Computed values

At the rev-vdW-DF2 level, one C-for-Si substitution 2.5 Å deep in tetragonal WSi2(112) with Si termination shows a height h of C above the top atoms of the bare surface of -2.87 angstrom, a Δr(C) relative to the lattice site of 0.66 angstrom, a closest carbon–silicon contact distance of 1.95 angstrom, a closest carbon–tungsten contact distance of 2.23 angstrom, a Bader charge of the carbon atom of -1.68 e and a maximal displacement magnitude among host atoms of 1.06 angstrom. At the rev-vdW-DF2 level, C in place of one Si atom 3.2 Å below the Si-terminated Mo3Si(110) surface (C relaxes off the site) shows a height h of C above the top atoms of the bare surface of -2.13 angstrom, a Δr(C) relative to the lattice site of 1.16 angstrom, a closest carbon–molybdenum contact distance of 1.95 angstrom, a Bader charge of the carbon atom of -1.12 e and a maximal displacement magnitude among host atoms of 0.34 angstrom. At the rev-vdW-DF2 level, C in place of one Ti atom in the top plane of the Si/Ti-terminated C54-TiSi2(131) surface (lattice parameters a < b < c, C moves off the lattice site on relaxation) (remark: metastable, as the impurity lies lower away from the site) shows a height h of C above the top atoms of the bare surface of -0.79 angstrom, a Δr(C) relative to the lattice site of 1.23 angstrom, a closest carbon–silicon contact distance of 1.85 angstrom, a closest carbon–titanium contact distance of 2.20 angstrom, a Bader charge of the carbon atom of -2.16 e and a maximal displacement magnitude among host atoms of 0.53 angstrom. At the rev-vdW-DF2 level, C_Co in CoSi(100) (Co/Si-terminated, site depth 4.3 Å) (carbon relaxes away from the ideal site) (remark: run without spin, though it may be magnetic) shows a height h of C above the top atoms of the bare surface of -3.83 angstrom, a Δr(C) relative to the lattice site of 1.17 angstrom, a closest carbon–cobalt contact distance of 1.88 angstrom, a closest carbon–silicon contact distance of 1.91 angstrom, a Bader charge of the carbon atom of -1.82 e and a maximal displacement magnitude among host atoms of 0.33 angstrom.